Calculated properties

According to r²SCAN, a Ga atom (bonded to 4 O; 2.39 Å from the defect) at an O vacancy holding two H (charge +2; as one H on metal and a hydroxyl; the missing O was bonded to 2 In and 2 Zn; nearest metals Zn at 1.9 Å, Zn at 2.0 Å, In at 2.3 Å, In at 2.7 Å and Ga at 3.5 Å) in low-density a-InGaZnO₄ model with ρ = 5.24 g·cm⁻³ (remark: not checked against measurements; a learned potential made the glass; without the cell's charged background, about 0.2 eV higher per unit of positive charge; with the core hole its sign may differ) has a Ga 1s binding energy shift without final-state effects, relative to the Ga average in the defect-free film of 0.32 eV and an initial-state Ga 1s core-level binding energy shift relative to the same atom in the defect-free structure of 0.06 eV.